[r²SCAN+D3(BJ)-ATM] HfCs2Cl4Br2 (I4/mmm): volume = 32.6 Å³/atom
[PET-MAD-S 1.6 (machine-learned potential)] L12 TaCo3 (Pm-3m), +0.75% biaxial strain in the (001) plane (remark: without LO-TO splitting): highest zone-center phonon frequency = 257 cm-1